First-principles data

## monolayer SiS in the SnS structure, nonpolar reference, fully relaxed
DFT (PBEsol) results
remark: not checked against measurements; the gap closes away from the polar form, so it's sensitive to the k-mesh; the gap closes, so it's sensitive to the k-mesh
energy relative to the polar form: 175.94 meV per 4-atom cell

## zinc-blende ZnSe [F-43m], Zn-site C (C_Zn), zero net charge
r2SCAN + T-matrix and Boltzmann transport results
remark: this method missed its lab check
lattice thermal conductivity at 300 K (1e17 defects/cm³): 18.2 W/(m K)
lattice thermal conductivity at 300 K (1e18 defects/cm³): 17.9 W/(m K)
lattice thermal conductivity at 300 K (1e19 defects/cm³): 16.2 W/(m K)
lattice thermal conductivity at 300 K (1e20 defects/cm³): 10.1 W/(m K)
lattice thermal conductivity at 300 K (1e21 defects/cm³): 3.89 W/(m K)